Computed values

bare (101̄0)-oriented GaN surface, recoil ejection of Ga from the surface, PKA: Ga, 3 Ga-N bonds to the surface, depth 0.26 Å below the highest atom, recoil energy 10.73 eV at polar angle 25° from the outward normal, random unblocked azimuth, 0.99 nm² cell, 0 K, single MD trajectory by r2SCAN molecular dynamics => height gained by the gallium atom after 105.38 fs 3.51 angstrom, height gained by the gallium atom after 130.64 fs 4.04 angstrom